Calculated properties

Formula, Space group, System, Method, Remark, Result
Dy2O3, Ia-3, "interstitial Co, in the growth that favours it most, with chemical potentials relative to the elements of 0 eV for Co", r2SCAN with HSE06 band edges, a lower state may be missing; the guest's 4f shell is frozen; not checked against measurements, defect formation energy at the valence band maximum (q = +3) -4.49 eV; defect formation energy at the valence band maximum (q = +2) -3.27 eV; defect formation energy at the valence band maximum (q = +1) -0.73 eV; defect formation energy at the valence band maximum (q = 0) 3.94 eV; defect formation energy at the valence band maximum (q = -1) 8.55 eV; ΔH_f (E_F = E_VBM + E_g/2) 1.99 eV
Aurivillius-phase SrBi2Ta2O9, Cmc21, "C_Ta defect, growth conditions chosen to minimise the dopant's formation energy, chemical potentials of -2.8 eV (C) and -8.53 eV (Ta) referenced to the elements", r2SCAN with HSE06 band edges, not checked against measurements, defect formation energy at the valence band maximum (q = +3) -0.07 eV; defect formation energy at the valence band maximum (q = +2) 1.22 eV; defect formation energy at the valence band maximum (q = +1) 2.61 eV; defect formation energy at the valence band maximum (q = -1) 4.47 eV; ΔH_f (E_F = E_VBM + E_g/2) 2.59 eV